Simulation summary

Q: What does r2SCAN with a full core hole give for an O atom (of a hydroxyl; neighbours In at 2.23 Å (which has 6 O), In at 2.25 Å (6 O), In at 2.36 Å (6 O); H at 0.989 Å; 0.99 Å from the defect) at interstitial H (charge +1; as a hydroxyl; nearest metals In at 2.6 Å, In at 2.7 Å, In at 2.8 Å, In at 2.9 Å and In at 3.0 Å) in indium gallium oxide (amorphous, 3 In per 1 Ga) (smeared by 1 eV, energy axis anchored to the peak position measured for ZnO) (remark: not checked against measurements; a learned potential made the glass; includes a lasting rearrangement of the glass)?
A: The O K-edge σ_abs at peak 1 of 2 is 0.69 Mb and the X-ray absorption cross-section σ at the 2nd of 2 O K-edge peaks is 1.33 Mb.

Q: What does r2SCAN with half a core hole give for an O atom (of a hydroxyl; neighbours Zn at 2.12 Å (which has 4 O), Zn at 2.18 Å (4 O), In at 2.22 Å (5 O); H at 0.972 Å; 0.97 Å from the defect) at interstitial H (charge +1; as a hydroxyl; nearest metals Zn at 2.5 Å, Zn at 2.6 Å, In at 2.7 Å, In at 3.0 Å and Zn at 3.3 Å) in amorphous multicomponent oxide with In, Ga and Zn cations in a mole ratio of 5:1:6 (smeared by 1 eV, energy axis anchored to the peak position measured for ZnO) (remark: not checked against measurements; a learned potential made the glass)?
A: The O K-edge σ_abs at peak 1 of 2 is 1.15 Mb and the X-ray absorption cross-section σ at the 2nd of 2 O K-edge peaks is 1.16 Mb.

Q: What does LAK with a full core hole on r2SCAN geometries give for an O atom (neighbours Zn at 1.91 Å (which has 4 O), In at 2.09 Å (5 O), In at 2.18 Å (6 O), In at 2.27 Å (6 O)) in amorphous InGaZnO4 (defect-free, quenched sample 4, 1 eV broadening, energy scale calibrated to ZnO's measured peak) (remark: not checked against measurements; a learned potential made the glass)?
A: The O K-edge σ_abs at peak 1 of 3 is 1.29 Mb, the X-ray absorption cross-section σ at the 2nd of 3 O K-edge peaks is 0.75 Mb and the maximum cross-section of the 3rd of 3 peaks in the O K-edge absorption spectrum is 0.68 Mb.

Task: estimate the LAK with a full core hole on r2SCAN geometries result for an O atom (neighbours Zn at 2.02 Å (which has 3 O), Zn at 2.03 Å (5 O), In at 2.06 Å (5 O), In at 2.15 Å (5 O); 2.67 Å from the defect) at an O vacancy (charge 0; the missing O was bonded to 3 In and 1 Zn; nearest metals Zn at 1.8 Å, In at 2.0 Å, In at 2.5 Å, In at 2.7 Å and Zn at 2.8 Å) in amorphous In-Zn oxide (In:Zn = 1:1) (1 eV broadening, energy scale calibrated to ZnO's measured peak) (remark: not checked against measurements; a learned potential made the glass).
Answer: O K-edge σ_abs at peak 1 of 4 0.74 Mb, X-ray absorption cross-section σ at the 2nd of 4 O K-edge peaks 0.80 Mb, maximum cross-section of the 3rd of 4 peaks in the O K-edge absorption spectrum 0.89 Mb and photoabsorption cross-section σ at O K-edge peak 4 of 4 0.39 Mb

Q: What does r2SCAN with half a core hole give for an O atom (neighbours In at 2.17 Å (which has 6 O), In at 2.18 Å (5 O), In at 2.19 Å (5 O), In at 2.24 Å (6 O)) in amorphous In-Ga-Zn oxide (In:Ga:Zn = 2:1:1) (defect-free, quenched sample 3, 1 eV broadening, energy scale calibrated to ZnO's measured peak) (remark: not checked against measurements; a learned potential made the glass)?
A: The O K-edge σ_abs at peak 1 of 3 is 0.85 Mb, the X-ray absorption cross-section σ at the 2nd of 3 O K-edge peaks is 0.85 Mb and the maximum cross-section of the 3rd of 3 peaks in the O K-edge absorption spectrum is 1.13 Mb.

Q: What does LAK with a full core hole on r2SCAN geometries give for an O atom (neighbours Ga at 1.91 Å (which has 5 O), Zn at 2.08 Å (4 O), Zn at 2.09 Å (4 O), In at 2.21 Å (6 O); 2.25 Å from the defect) at an O vacancy (charge +2; the missing O was bonded to 1 In, 1 Ga and 2 Zn; nearest metals Zn at 1.7 Å, In at 2.3 Å, Ga at 2.5 Å, Zn at 3.1 Å and Zn at 3.3 Å) in amorphous multicomponent oxide with In, Ga and Zn cations in a mole ratio of 1:1:2 (smeared by 1 eV, energy axis anchored to the peak position measured for ZnO) (remark: not checked against measurements; a learned potential made the glass; includes a lasting rearrangement of the glass)?
A: The O K-edge σ_abs at peak 1 of 4 is 0.94 Mb, the X-ray absorption cross-section σ at the 2nd of 4 O K-edge peaks is 1.16 Mb, the maximum cross-section of the 3rd of 4 peaks in the O K-edge absorption spectrum is 0.37 Mb and the photoabsorption cross-section σ at O K-edge peak 4 of 4 is 0.40 Mb.

Task: estimate the r2SCAN with a full core hole result for an O atom (neighbours In at 2.05 Å (which has 6 O), In at 2.07 Å (5 O), In at 2.09 Å (6 O)) in amorphous multicomponent oxide with In, Ga and Zn cations in a mole ratio of 3:1:1 (no defects, quench #2, broadening = 1 eV, energy calibrated to expt. ZnO peak) (remark: not checked against measurements; a learned potential made the glass).
Answer: O K-edge σ_abs at peak 1 of 3 0.99 Mb, X-ray absorption cross-section σ at the 2nd of 3 O K-edge peaks 0.66 Mb and maximum cross-section of the 3rd of 3 peaks in the O K-edge absorption spectrum 0.88 Mb

Q: What does r2SCAN with a full core hole give for an O atom (neighbours Zn at 2.10 Å (which has 6 O), In at 2.11 Å (6 O), In at 2.20 Å (5 O), In at 2.28 Å (6 O)) in amorphous multicomponent oxide with In, Ga and Zn cations in a mole ratio of 2:1:2 (no defects, quench #4, broadening = 1 eV, energy calibrated to expt. ZnO peak) (remark: not checked against measurements; a learned potential made the glass)?
A: The O K-edge σ_abs at peak 1 of 5 is 0.87 Mb, the X-ray absorption cross-section σ at the 2nd of 5 O K-edge peaks is 0.80 Mb, the maximum cross-section of the 3rd of 5 peaks in the O K-edge absorption spectrum is 0.76 Mb, the photoabsorption cross-section σ at O K-edge peak 4 of 5 is 0.77 Mb and the photoabsorption cross-section σ at O K-edge peak 5 of 5 is 0.33 Mb.

Q: What does r2SCAN with half a core hole give for an O atom (neighbours Ga at 1.80 Å (which has 4 O), Zn at 2.06 Å (5 O), In at 2.09 Å (6 O)) in amorphous In-Ga-Zn oxide (In:Ga:Zn = 2:2:1) (defect-free, quenched sample 4, 1 eV broadening, energy scale calibrated to ZnO's measured peak) (remark: not checked against measurements; a learned potential made the glass)?
A: The O K-edge σ_abs at peak 1 of 3 is 1.03 Mb, the X-ray absorption cross-section σ at the 2nd of 3 O K-edge peaks is 1.21 Mb and the maximum cross-section of the 3rd of 3 peaks in the O K-edge absorption spectrum is 0.52 Mb.

Q: What does r2SCAN with half a core hole give for an O atom (neighbours Ga at 1.83 Å (which has 4 O), Ga at 1.90 Å (4 O), Zn at 2.08 Å (4 O); 2.48 Å from the defect) at an O vacancy (charge +2; the missing O was bonded to 1 In, 2 Ga and 1 Zn; nearest metals Ga at 2.4 Å, Zn at 2.5 Å, In at 2.5 Å, Ga at 2.8 Å and Ga at 3.6 Å) in amorphous multicomponent oxide with In, Ga and Zn cations in a mole ratio of 1:2:1 (smeared by 1 eV, energy axis anchored to the peak position measured for ZnO) (remark: not checked against measurements; a learned potential made the glass)?
A: The O K-edge σ_abs at peak 1 of 2 is 1.31 Mb and the X-ray absorption cross-section σ at the 2nd of 2 O K-edge peaks is 0.41 Mb.

Task: estimate the LAK with a full core hole on r2SCAN geometries result for an O atom (neighbours Ga at 1.87 Å (which has 4 O), Zn at 1.98 Å (4 O), Zn at 1.99 Å (4 O), In at 2.54 Å (4 O); 3.35 Å from the defect) at an O vacancy (charge 0; the missing O was bonded to 2 In and 1 Ga; nearest metals Ga at 1.5 Å, In at 1.8 Å, In at 2.5 Å, Ga at 3.4 Å and Zn at 3.5 Å) in amorphous In-Ga-Zn oxide (In:Ga:Zn = 3:1:2) (1 eV broadening, energy scale calibrated to ZnO's measured peak) (remark: not checked against measurements; a learned potential made the glass).
Answer: O K-edge σ_abs at peak 1 of 3 1.09 Mb, X-ray absorption cross-section σ at the 2nd of 3 O K-edge peaks 1.10 Mb and maximum cross-section of the 3rd of 3 peaks in the O K-edge absorption spectrum 0.36 Mb

Task: estimate the LAK with a full core hole on r2SCAN geometries result for an O atom (of a hydroxyl; neighbours Ga at 1.95 Å (which has 5 O), Ga at 1.96 Å (5 O); H at 0.975 Å; 0.98 Å from the defect) at interstitial H (charge +1; as a hydroxyl; nearest metals Ga at 2.3 Å, Ga at 2.4 Å, Ga at 2.5 Å, Ga at 2.7 Å and Ga at 3.1 Å) in non-crystalline Ga2O3 (smeared by 1 eV, energy axis anchored to the peak position measured for ZnO) (remark: not checked against measurements; a learned potential made the glass).
Answer: O K-edge σ_abs at peak 1 of 2 1.24 Mb and X-ray absorption cross-section σ at the 2nd of 2 O K-edge peaks 1.40 Mb

Task: estimate the LAK with a full core hole on r2SCAN geometries result for an O atom (of a hydroxyl; neighbours In at 2.22 Å (which has 6 O), In at 2.28 Å (5 O), In at 2.30 Å (5 O); H at 1.007 Å; 1.01 Å from the defect) at interstitial H (charge +1; as a hydroxyl; nearest metals In at 2.7 Å, Ga at 2.7 Å, In at 2.7 Å, In at 2.8 Å and In at 2.9 Å) in amorphous In-Ga-Zn oxide (In:Ga:Zn = 4:1:1) (1 eV broadening, energy scale calibrated to ZnO's measured peak) (remark: not checked against measurements; a learned potential made the glass).
Answer: O K-edge σ_abs at peak 1 of 2 0.90 Mb and X-ray absorption cross-section σ at the 2nd of 2 O K-edge peaks 1.12 Mb

Task: estimate the r2SCAN with a full core hole result for an O atom (neighbours Ga at 1.87 Å (which has 4 O), Zn at 1.98 Å (4 O), In at 2.14 Å (5 O), Zn at 2.31 Å (4 O)) in amorphous multicomponent oxide with In, Ga and Zn cations in a mole ratio of 5:1:3 (no defects, quench #4, broadening = 1 eV, energy calibrated to expt. ZnO peak) (remark: not checked against measurements; a learned potential made the glass).
Answer: O K-edge σ_abs at peak 1 of 2 1.35 Mb and X-ray absorption cross-section σ at the 2nd of 2 O K-edge peaks 0.40 Mb

Q: What does r2SCAN with half a core hole give for an O atom (neighbours In at 2.11 Å (which has 6 O), In at 2.11 Å (6 O), In at 2.16 Å (6 O), In at 2.35 Å (6 O)) in non-crystalline In2O3 (no defects, quench #4, broadening = 1 eV, energy calibrated to expt. ZnO peak) (remark: not checked against measurements; a learned potential made the glass)?
A: The O K-edge σ_abs at peak 1 of 3 is 1.19 Mb, the X-ray absorption cross-section σ at the 2nd of 3 O K-edge peaks is 1.11 Mb and the maximum cross-section of the 3rd of 3 peaks in the O K-edge absorption spectrum is 1.13 Mb.

Task: estimate the r2SCAN with half a core hole result for an O atom (neighbours Zn at 2.00 Å (which has 4 O), Zn at 2.02 Å (4 O), Zn at 2.13 Å (4 O), In at 2.16 Å (5 O)) in indium zinc oxide (amorphous, 1 In per 3 Zn) (no defects, quench #1, broadening = 1 eV, energy calibrated to expt. ZnO peak) (remark: not checked against measurements; a learned potential made the glass).
Answer: O K-edge σ_abs at peak 1 of 3 0.86 Mb, X-ray absorption cross-section σ at the 2nd of 3 O K-edge peaks 1.14 Mb and maximum cross-section of the 3rd of 3 peaks in the O K-edge absorption spectrum 1.13 Mb